1. Sc5In2N7 in C2/m, No. 12, point defect O_{N} (next to 6 Sc), 1 of 14 replaced: DFT (PBE) a-axis lattice constant 10.65 Å, b 3.239 Å, lattice parameter c 9.709 Å, average distance from the impurity site to the 6 nearest atoms 2.312 Å, ΔV/V (per-atom volumes) -0.169 %